Computed values

According to HSE06 hybrid DFT, a neutral V(S) center (site 2 of 3) in Y6BS5 [C2/m] (36-atom simulation cell, with respect to the elemental phases) (remark: doubtful: it includes the strain energy of another functional's geometry) has an E_form of 4.70 eV. At the HSE06 hybrid DFT level, a neutral V(Bi) center in RbGaBiH [P3m1] (36-atom simulation cell, with respect to the elemental phases) (remark: doubtful: it includes the strain energy of another functional's geometry) shows an E_form of 2.70 eV.